| Formula | Space group | Case | Method | Remark | Mean electron effective mass [m_e] | measured |
|---|---|---|---|---|---|---|
| Ca2SnTeO6 | C2/m | +0.5% biaxial strain in the (001) plane | DFT (PBE) | - | 0.45 | - |
| titanium dioxide (anatase) | - | - | DFT (PBE) | - | 0.61 | electron mass = 1 m_e (anatase, smallest effective mass, slightly oxygen-deficient) |
| 2H-aluminum nitride | - | - | DFT (PBEsol) | - | 0.30 | - |
| ordered Hf0.25Ti0.75O2 | C2/m | - | DFT (r2SCAN) | doubtful | 1.00 | - |
| rubidium trisulfide | Cmc21 | - | GLLB-SC | - | 0.67 | - |
| bixbyite indium(III) oxide | - | biaxially strained by -2% in the (001) plane | DFT (r2SCAN) | - | 0.20 | unstrained In2O3 (cubic, Ia-3): electron mass = 0.3 m_e |
| ordered In0.5Ga0.25Al0.25P | R3m | +1.2% [11-20] uniaxial strain | DFT (PBE) | - | 0.10 | - |
| SrPbSn2O6 | I4mm | - | optB88-vdW | - | 0.19 | - |
| YLuSe2F2 | R-3m | biaxially strained by -1.6% in the (0001) plane | r²SCAN+D3(BJ) | - | 0.49 | - |
| GaAl2N3 | Cmc21 | shear strain of +1.5% between the [010] and [100] directions | DFT (PBEsol) | - | 0.28 | - |
| Sc3AlO6 | R-3 | - | DFT (PBEsol) | - | 2.47 | - |
| ordered SrZr0.25Ti0.75O3 | Pmmm | under 2 GPa | DFT (PBEsol) | - | 0.59 | - |
| CsKMgSe2 | P-4m2 | - | DFT (r2SCAN) | - | 0.32 | - |
| orthorhombic germanium selenide | - | -1.5% [001] uniaxial strain | r²SCAN+rVV10 | - | 0.25 | - |
| silver orthovanadate | C2/c | +3% biaxial strain in (001), no Poisson relaxation | DFT (PBE) | - | 2.27 | - |
| LiBiTi2O6 | R3 | - | DFT (PBEsol) | - | 1.58 | - |